First-principles data

With r²SCAN, we obtain for the (001) face of SrCuS2 in Cmcm (4.5 Å film) a ⟨dNN⟩ of 2.358 Å, a z_max − z_min of the slab's atomic positions of 2.934 Å and a smallest interatomic separation of 2.171 Å.
Calculations on the (100) face of GaAlBAs3 in Imm2 (11.3 Å film) with HSE06 yield a ⟨dNN⟩ of 2.264 Å, a z_max − z_min of the slab's atomic positions of 10.14 Å and a smallest interatomic separation of 2.041 Å.